Relaxed structures from a DFT study of Zn on Ga's site at the Sb core of the 90° Shockley partial in GaSb (F-43m)

They can include metastable forms and reference structures, such as a clean host or a free molecule. Learned potentials proposed many of the starting structures, and made any amorphous part.

The defect in the dipole's cell (Ga287Sb288Zn, charge -1), relaxed in r2SCAN:
576
Lattice="21.2393 -21.3152 0.0118 23.7565 21.3152 -0.032 0 0 17.3492" pbc="T T T"
Sb 22.115 -18.209 0.012
Ga 24.59 -17.31 0.01
Sb 24.486 -14.653 0.007
Sb 16.966 -14.645 0.008
Ga 19.475 -13.755 0.012
Ga 26.952 -13.718 0.001
Sb 11.88 -11.094 0.021
Sb 19.441 -11.091 0.009
Sb 26.921 -11.076 -0.002
Ga 21.951 -10.208 0.005
Sb 29.433 -7.559 -0.006
Sb 21.986 -7.547 0.006
Ga 24.494 -6.655 0.001
Ga 31.925 -6.688 0.015
Ga 9.303 -6.618 0.017
Ga 16.984 -6.646 -0.001
Sb 9.212 -3.953 0.018
Sb 24.616 -3.994 0.001
Sb 31.988 -4.038 0.014
Ga 4.146 -3.101 0.018
Ga 19.658 -3.108 -0.001
Ga 27.128 -3.094 -0.009
Sb 20.013 -0.461 0
Ga 1.226 0.448 0.035
Sb 38.328 3.046 -0.008
Sb 22.856 3.102 -0.004
Sb 15.516 3.234 -0.002
Ga 33.088 3.925 0.044
Ga 25.382 4.008 -0.005
Ga 40.821 4.006 -0.012
Ga 17.995 4.054 0
Sb 33.092 6.615 0.029
Sb 18.066 6.686 0.004
Sb 25.502 6.666 -0.003
Ga 28.025 7.547 0.001
Ga 35.625 7.524 -0.008
Ga 20.551 7.563 -0.004
Sb 20.575 10.209 0.001
Sb 28.064 10.211 -0.002
Ga 15.608 11.051 0.024
Ga 23.061 11.108 -0.008
Ga 30.58 11.101 0.012
Sb 23.023 13.763 -0.009
Sb 30.554 13.771 -0.004
Ga 18.054 14.574 -0.013
Ga 25.514 14.657 -0.012
Sb 25.408 17.314 -0.019
Ga 20.399 18.181 -0.015
Sb 3.77 -0.446 0.1
Ga 8.6 0.431 0.077
Sb 15.581 13.686 0.065
Ga 34.485 -3.212 0.2
Ga 14.948 0.675 0.34
Sb 35.012 -0.638 0.68
Ga 12.659 0.663 1.337
Sb 37.63 -0.662 1.918
Sb 13.229 -3.859 2.002
Sb 11.877 3.154 2.021
Sb 30.627 -11.097 2.143
Ga 13.174 -6.548 2.094
Ga 15.859 -3.045 2.141
Sb 31.119 -0.494 2.116
Sb 23.733 -0.445 2.149
Ga 26.286 0.458 2.087
Ga 42.509 0.467 2.14
Ga 7.028 4.055 2.12
Ga 14.287 4.148 2.132
Ga 9.415 7.591 2.095
Ga 24.119 18.194 2.148
Sb 18.378 -18.196 2.175
Ga 20.868 -17.297 2.181
Sb 20.747 -14.644 2.176
Sb 28.188 -14.621 2.152
Ga 15.65 -13.801 2.178
Ga 23.24 -13.757 2.172
Sb 15.649 -11.11 2.17
Sb 23.2 -11.101 2.17
Ga 33.126 -10.283 2.158
Ga 10.623 -10.16 2.193
Ga 18.173 -10.21 2.18
Ga 25.69 -10.203 2.17
Sb 33.117 -7.658 2.163
Sb 25.718 -7.551 2.168
Sb 10.635 -7.462 2.18
Sb 18.212 -7.536 2.186
Ga 20.74 -6.659 2.177
Ga 28.212 -6.67 2.159
Sb 5.455 -3.966 2.195
Sb 20.867 -3.996 2.182
Sb 28.31 -4.015 2.16
Ga 38.006 -3.273 2.171
Ga 23.395 -3.094 2.165
Ga 30.805 -3.149 2.181
Ga 7.963 -3.019 2.231
Sb 16.413 -0.431 2.242
Ga 18.905 0.445 2.2
Ga 5.083 0.458 2.25
Sb 4.592 3.101 2.168
Sb 19.149 3.101 2.171
Sb 26.64 3.105 2.151
Ga 36.921 3.844 2.159
Ga 21.646 3.999 2.168
Ga 29.214 3.963 2.153
Sb 29.297 6.641 2.161
Sb 36.88 6.56 2.153
Sb 21.764 6.654 2.166
Sb 14.351 6.757 2.167
Ga 31.84 7.513 2.206
Ga 16.846 7.561 2.174
Ga 24.262 7.56 2.165
Sb 16.854 10.192 2.187
Sb 24.304 10.22 2.165
Sb 31.866 10.207 2.181
Ga 19.331 11.085 2.171
Ga 26.809 11.116 2.164
Sb 19.29 13.73 2.17
Sb 26.787 13.779 2.161
Ga 21.763 14.635 2.161
Ga 29.295 14.685 2.167
Sb 21.652 17.287 2.151
Sb 23.773 20.852 2.16
Ga 35.592 -6.81 2.279
Sb 34.277 3.001 2.281
Sb 35.562 -4.185 2.376
Sb 7.675 -0.356 2.414
Ga 33.581 0.413 2.612
Sb 12.669 -0.379 3.869
Ga 12.08 -2.973 4.225
Sb 41.226 -0.466 4.248
Ga 29.879 0.446 4.233
Ga 38.647 0.441 4.195
Ga 10.671 4.108 4.22
Sb 10.655 6.736 4.248
Sb 22.123 -18.204 4.349
Ga 24.599 -17.305 4.35
Sb 16.965 -14.657 4.341
Sb 24.478 -14.656 4.342
Ga 19.476 -13.765 4.343
Ga 26.957 -13.767 4.335
Sb 19.445 -11.103 4.341
Sb 26.906 -11.121 4.334
Ga 29.388 -10.25 4.318
Ga 14.392 -10.161 4.328
Ga 21.954 -10.217 4.339
Sb 21.99 -7.558 4.338
Sb 29.383 -7.619 4.328
Sb 14.41 -7.466 4.302
Ga 31.884 -6.845 4.332
Ga 24.492 -6.657 4.334
Sb 31.883 -4.229 4.329
Sb 24.612 -4.002 4.329
Ga 19.622 -3.086 4.347
Ga 27.118 -3.107 4.324
Sb 27.388 -0.453 4.3
Ga 1.247 0.458 4.329
Sb 15.436 3.099 4.275
Sb 22.87 3.103 4.332
Sb 38.311 3.088 4.316
Sb 8.204 3.229 4.323
Ga 17.922 3.982 4.333
Ga 25.397 4.004 4.321
Ga 40.833 3.997 4.306
Sb 18.035 6.636 4.34
Sb 25.516 6.669 4.327
Ga 20.524 7.529 4.333
Ga 35.629 7.503 4.333
Ga 13.127 7.601 4.334
Ga 28.041 7.56 4.325
Sb 13.118 10.223 4.339
Sb 20.56 10.181 4.333
Sb 28.089 10.235 4.327
Ga 23.046 11.091 4.334
Ga 30.611 11.149 4.338
Sb 23.011 13.747 4.33
Sb 30.62 13.837 4.329
Ga 18.055 14.593 4.349
Ga 25.5 14.642 4.326
Sb 25.386 17.297 4.319
Ga 20.409 18.198 4.316
Sb 11.881 -11.109 4.354
Ga 16.957 -6.609 4.352
Ga 9.388 -6.496 4.358
Sb 39.218 -4.077 4.364
Sb 17.047 -3.936 4.362
Sb 9.413 -3.786 4.359
Ga 4.113 -3.115 4.351
Sb 3.756 -0.456 4.351
Sb 19.991 -0.44 4.421
Ga 15.154 0.428 4.39
Ga 22.541 0.452 4.355
Sb 30.438 3.063 4.355
Sb 33.09 6.592 4.405
Ga 15.621 11.031 4.367
Sb 15.604 13.655 4.409
Ga 34.295 -3.287 4.543
Ga 33.064 3.892 4.459
Ga 8.79 0.662 4.688
Sb 33.798 -0.696 5.078
Ga 11.072 0.652 5.691
Sb 31.145 -0.67 6.262
Sb 37.666 -0.507 6.436
Ga 42.49 0.452 6.42
Sb 11.818 3.141 6.368
Ga 9.427 7.575 6.438
Sb 18.355 -18.208 6.513
Ga 20.851 -17.311 6.516
Sb 20.736 -14.654 6.516
Sb 28.187 -14.612 6.519
Ga 23.232 -13.77 6.514
Ga 15.7 -13.748 6.51
Sb 15.672 -11.076 6.494
Sb 23.188 -11.113 6.511
Sb 30.631 -11.103 6.484
Ga 10.623 -10.17 6.523
Ga 18.193 -10.2 6.507
Ga 25.678 -10.22 6.501
Ga 33.118 -10.249 6.52
Sb 25.698 -7.571 6.505
Sb 33.11 -7.624 6.53
Sb 10.634 -7.472 6.522
Sb 18.23 -7.537 6.502
Ga 20.754 -6.659 6.505
Ga 28.191 -6.71 6.5
Ga 13.169 -6.554 6.492
Sb 28.254 -4.067 6.502
Sb 5.429 -4 6.509
Sb 20.88 -4.001 6.5
Sb 13.217 -3.862 6.481
Ga 30.745 -3.272 6.48
Ga 37.963 -3.172 6.512
Ga 23.407 -3.102 6.5
Ga 7.923 -3.047 6.506
Sb 23.753 -0.454 6.512
Ga 26.261 0.476 6.49
Sb 4.593 3.115 6.509
Sb 19.125 3.09 6.506
Sb 26.619 3.12 6.502
Ga 14.304 4.004 6.461
Ga 21.636 3.984 6.497
Ga 29.172 4.003 6.495
Ga 37.039 3.98 6.527
Ga 7.04 4.068 6.519
Sb 21.757 6.645 6.501
Sb 14.329 6.653 6.482
Sb 29.281 6.668 6.504
Sb 36.947 6.651 6.502
Ga 16.816 7.522 6.51
Ga 24.26 7.544 6.496
Ga 31.82 7.543 6.541
Sb 16.843 10.163 6.533
Sb 24.301 10.204 6.498
Sb 31.859 10.226 6.515
Ga 19.326 11.055 6.503
Ga 26.806 11.096 6.496
Sb 19.299 13.7 6.502
Sb 26.775 13.758 6.492
Ga 21.762 14.641 6.497
Ga 29.279 14.657 6.491
Sb 21.656 17.299 6.49
Ga 24.127 18.206 6.488
Sb 23.8 20.868 6.465
Ga 35.598 -6.803 6.582
Ga 15.811 -3.006 6.554
Sb 7.336 -0.432 6.611
Ga 18.676 0.449 6.58
Ga 4.856 0.453 6.557
Sb 34.518 3.057 6.638
Sb 35.567 -4.174 6.652
Sb 16.072 -0.347 6.737
Ga 35.238 0.483 6.956
Sb 11.072 -0.41 8.2
Ga 30.133 0.448 8.544
Sb 14.444 -7.517 8.639
Ga 11.711 -3.003 8.551
Sb 27.547 -0.456 8.593
Sb 41.384 -0.469 8.627
Ga 38.897 0.428 8.562
Sb 30.473 3.091 8.636
Ga 10.685 4.088 8.557
Sb 10.647 6.714 8.606
Ga 13.132 7.556 8.647
Sb 22.115 -18.208 8.688
Ga 24.591 -17.31 8.685
Sb 24.486 -14.653 8.682
Sb 16.968 -14.642 8.686
Ga 19.478 -13.753 8.688
Ga 26.952 -13.719 8.676
Sb 11.88 -11.099 8.696
Sb 19.442 -11.09 8.684
Sb 26.92 -11.077 8.673
Ga 14.404 -10.196 8.668
Ga 21.951 -10.208 8.68
Ga 29.412 -10.207 8.653
Sb 29.429 -7.563 8.669
Sb 21.984 -7.548 8.681
Ga 24.492 -6.657 8.676
Ga 31.921 -6.698 8.692
Ga 9.303 -6.618 8.691
Ga 16.983 -6.647 8.674
Sb 39.206 -4.103 8.659
Sb 9.213 -3.954 8.692
Sb 17.105 -3.986 8.668
Sb 24.611 -3.996 8.676
Sb 31.969 -4.049 8.693
Ga 4.148 -3.1 8.692
Ga 19.657 -3.109 8.674
Ga 27.122 -3.097 8.668
Sb 20.011 -0.462 8.674
Ga 1.23 0.449 8.709
Ga 22.524 0.454 8.657
Sb 8.267 3.109 8.657
Sb 22.855 3.101 8.671
Sb 38.344 3.058 8.686
Sb 15.516 3.233 8.673
Ga 25.38 4.008 8.67
Ga 40.839 4.011 8.667
Ga 17.995 4.053 8.675
Sb 33.096 6.601 8.699
Sb 18.066 6.685 8.68
Sb 25.5 6.666 8.671
Ga 28.023 7.547 8.676
Ga 35.627 7.517 8.672
Ga 20.551 7.561 8.671
Sb 13.125 10.183 8.657
Sb 20.575 10.207 8.676
Sb 28.063 10.212 8.672
Ga 15.609 11.046 8.7
Ga 23.061 11.106 8.667
Ga 30.58 11.102 8.685
Sb 15.583 13.681 8.745
Sb 23.024 13.762 8.665
Sb 30.554 13.771 8.669
Ga 18.054 14.573 8.661
Ga 25.515 14.656 8.662
Sb 25.41 17.313 8.655
Ga 20.401 18.18 8.66
Sb 3.773 -0.445 8.773
Ga 8.6 0.431 8.751
Ga 33.079 3.904 8.753
Ga 34.473 -3.26 8.869
Ga 14.948 0.674 9.015
Sb 34.986 -0.681 9.381
Ga 12.659 0.663 10.012
Sb 37.626 -0.654 10.61
Sb 13.229 -3.859 10.676
Sb 11.877 3.154 10.696
Sb 28.188 -14.622 10.827
Ga 23.24 -13.758 10.848
Sb 15.648 -11.11 10.846
Sb 23.199 -11.102 10.845
Sb 30.626 -11.098 10.818
Ga 33.126 -10.284 10.833
Ga 25.689 -10.204 10.845
Sb 33.115 -7.66 10.841
Sb 25.716 -7.552 10.843
Ga 28.21 -6.672 10.836
Ga 13.174 -6.547 10.768
Sb 28.306 -4.017 10.836
Ga 38.002 -3.27 10.848
Ga 23.394 -3.095 10.842
Ga 15.859 -3.045 10.816
Sb 31.104 -0.497 10.79
Sb 23.728 -0.445 10.824
Ga 26.279 0.459 10.767
Ga 42.514 0.468 10.815
Sb 4.593 3.101 10.843
Sb 19.149 3.1 10.846
Sb 26.639 3.106 10.826
Ga 21.646 3.998 10.843
Ga 29.212 3.965 10.838
Ga 7.028 4.055 10.795
Ga 14.287 4.148 10.806
Sb 29.296 6.643 10.835
Sb 36.88 6.559 10.835
Sb 21.764 6.654 10.841
Sb 14.351 6.757 10.842
Ga 9.415 7.591 10.77
Ga 16.846 7.561 10.849
Ga 24.262 7.56 10.841
Sb 24.305 10.219 10.84
Sb 31.866 10.206 10.85
Ga 19.331 11.085 10.844
Ga 26.81 11.116 10.839
Sb 19.291 13.729 10.844
Sb 26.787 13.779 10.835
Ga 21.764 14.634 10.835
Ga 29.295 14.685 10.841
Sb 21.654 17.286 10.825
Ga 24.121 18.193 10.822
Sb 23.776 20.852 10.831
Sb 18.38 -18.196 10.857
Ga 20.87 -17.297 10.858
Sb 20.748 -14.643 10.852
Ga 15.65 -13.802 10.857
Ga 10.623 -10.16 10.867
Ga 18.172 -10.211 10.855
Sb 10.635 -7.462 10.854
Sb 18.211 -7.537 10.861
Ga 20.74 -6.66 10.852
Sb 5.456 -3.965 10.869
Sb 20.866 -3.996 10.858
Ga 30.801 -3.152 10.866
Ga 7.963 -3.019 10.905
Sb 16.413 -0.431 10.917
Ga 18.905 0.445 10.876
Ga 5.084 0.458 10.924
Ga 36.922 3.842 10.853
Ga 31.84 7.512 10.878
Sb 16.854 10.193 10.865
Ga 35.59 -6.809 10.954
Sb 34.277 2.997 10.978
Sb 35.557 -4.182 11.061
Sb 7.676 -0.355 11.089
Ga 33.55 0.417 11.316
Sb 12.669 -0.379 12.544
Ga 12.08 -2.973 12.9
Sb 41.233 -0.469 12.916
Ga 29.879 0.45 12.914
Ga 38.656 0.428 12.92
Ga 10.672 4.108 12.895
Sb 10.655 6.737 12.923
Sb 22.123 -18.205 13.025
Ga 24.599 -17.306 13.025
Sb 16.963 -14.658 13.019
Sb 24.478 -14.657 13.017
Ga 19.474 -13.766 13.018
Ga 26.956 -13.768 13.01
Sb 11.881 -11.105 13.028
Sb 19.444 -11.104 13.016
Sb 26.905 -11.122 13.009
Ga 29.387 -10.251 12.993
Ga 14.392 -10.158 13.004
Ga 21.953 -10.218 13.014
Sb 21.99 -7.558 13.013
Sb 29.382 -7.62 13.003
Sb 14.411 -7.464 12.977
Ga 31.882 -6.844 13.008
Ga 24.492 -6.657 13.01
Ga 16.958 -6.608 13.027
Ga 9.388 -6.496 13.032
Sb 31.89 -4.231 13.006
Sb 39.218 -4.078 13.039
Sb 24.613 -4.001 13.005
Sb 17.047 -3.935 13.037
Sb 9.413 -3.786 13.033
Ga 4.113 -3.115 13.025
Ga 19.622 -3.086 13.023
Ga 27.119 -3.105 13.002
Sb 3.757 -0.456 13.025
Sb 27.389 -0.451 12.975
Ga 1.247 0.457 13.002
Ga 22.542 0.452 13.033
Sb 15.436 3.1 12.95
Sb 22.87 3.103 13.007
Sb 30.446 3.068 13.03
Sb 38.303 3.079 13.01
Sb 8.204 3.229 12.998
Ga 17.922 3.983 13.008
Ga 25.398 4.004 12.998
Ga 40.821 3.994 12.985
Sb 18.035 6.636 13.015
Sb 25.517 6.669 13.002
Ga 20.525 7.53 13.008
Ga 35.625 7.508 13.012
Ga 13.127 7.603 13.009
Ga 28.042 7.561 13.001
Sb 13.118 10.224 13.015
Sb 20.56 10.181 13.008
Sb 28.089 10.235 13.001
Ga 15.619 11.038 13.042
Ga 23.046 11.091 13.008
Ga 30.612 11.148 13.011
Sb 23.011 13.747 13.005
Sb 30.62 13.837 13.002
Ga 18.054 14.595 13.021
Ga 25.5 14.641 13
Sb 25.386 17.297 12.993
Ga 20.409 18.197 12.989
Sb 19.992 -0.44 13.097
Ga 15.154 0.428 13.065
Sb 33.086 6.603 13.072
Sb 15.601 13.663 13.088
Ga 34.286 -3.248 13.216
Ga 33.075 3.911 13.166
Ga 8.789 0.662 13.364
Sb 33.85 -0.668 13.764
Ga 11.072 0.652 14.366
Sb 31.173 -0.671 14.918
Sb 11.818 3.141 15.043
Sb 37.621 -0.52 15.116
Ga 42.489 0.449 15.095
Ga 14.304 4.005 15.135
Ga 9.427 7.576 15.113
Sb 23.8 20.868 15.138
Sb 18.351 -18.211 15.189
Ga 20.847 -17.313 15.191
Sb 20.734 -14.655 15.191
Sb 28.187 -14.612 15.194
Ga 23.23 -13.77 15.189
Ga 15.694 -13.745 15.185
Sb 15.673 -11.073 15.168
Sb 23.188 -11.113 15.186
Sb 30.632 -11.102 15.159
Ga 10.623 -10.166 15.197
Ga 18.194 -10.198 15.182
Ga 25.678 -10.22 15.176
Ga 33.118 -10.245 15.195
Sb 25.699 -7.57 15.18
Sb 33.112 -7.62 15.204
Sb 10.634 -7.469 15.197
Sb 18.231 -7.535 15.177
Ga 20.755 -6.658 15.18
Ga 28.192 -6.707 15.175
Ga 13.17 -6.552 15.167
Sb 28.262 -4.065 15.177
Sb 5.428 -4.001 15.184
Sb 20.882 -4 15.175
Sb 13.217 -3.86 15.156
Ga 30.752 -3.265 15.154
Ga 37.974 -3.152 15.184
Ga 23.409 -3.1 15.176
Ga 7.923 -3.047 15.181
Ga 15.812 -3.005 15.229
Sb 23.758 -0.453 15.189
Ga 4.854 0.452 15.232
Ga 26.268 0.475 15.169
Sb 4.593 3.114 15.184
Sb 19.125 3.09 15.181
Sb 26.621 3.12 15.177
Ga 21.637 3.985 15.172
Ga 29.175 4.001 15.169
Ga 36.984 3.98 15.201
Ga 7.04 4.068 15.194
Sb 21.758 6.646 15.176
Sb 14.329 6.654 15.157
Sb 29.284 6.668 15.179
Sb 36.945 6.653 15.177
Ga 16.816 7.525 15.184
Ga 24.262 7.545 15.171
Ga 31.821 7.549 15.215
Sb 16.842 10.166 15.207
Sb 24.301 10.205 15.173
Sb 31.858 10.23 15.189
Ga 19.325 11.057 15.177
Ga 26.807 11.096 15.171
Sb 19.298 13.701 15.175
Sb 26.775 13.758 15.167
Ga 21.761 14.642 15.171
Ga 29.28 14.655 15.165
Sb 21.655 17.298 15.164
Ga 24.125 18.205 15.162
Ga 35.594 -6.777 15.258
Sb 35.569 -4.151 15.325
Sb 7.335 -0.432 15.286
Ga 18.677 0.45 15.256
Sb 34.486 3.032 15.305
Sb 16.073 -0.346 15.412
Zn 35.244 0.523 15.637
Sb 11.071 -0.41 16.875
Ga 11.711 -3.002 17.226
Ga 30.162 0.444 17.198
Ga 38.895 0.413 17.205
Ga 10.685 4.088 17.231
Ga 14.404 -10.193 17.342
Ga 29.413 -10.204 17.327
Sb 14.445 -7.515 17.313
Sb 39.206 -4.106 17.329
Sb 17.106 -3.985 17.343
Sb 27.566 -0.454 17.269
Sb 41.385 -0.471 17.303
Ga 22.527 0.455 17.331
Sb 8.267 3.109 17.332
Sb 30.483 3.092 17.308
Sb 10.647 6.715 17.28
Ga 13.131 7.558 17.322
Sb 13.124 10.184 17.331
